1. TiCoAg2Al2 [Amm2]: DFT (PBE) crystal density 6.823 g/cc, nearest-neighbor distance averaged over all atoms 2.601 angstrom, a 4.303 angstrom, cell length b 4.195 angstrom, unit-cell edge length c 10.15 angstrom, mean distance between the silver site and the 12 closest atoms 2.827 angstrom